Computed values

bare, unpassivated (-111) surface of the monoclinic polymorph of HfO2, O atom (in C12H10Co2O6; bonded to C, and to Hf of the surface; O-C 1.25 Å, O-surface Hf 2.14 Å) of reacted dicobalt hexacarbonyl tert-butylacetylene (rearranged), θ = 0.76 nm⁻²; r2SCAN ΔSCF on r2SCAN+rVV10 geometries (remark: not checked against measurements; other products may be lower); initial-state part of the O 1s shift (relative to O bonded to C in gaseous CCTBA): -0.95 eV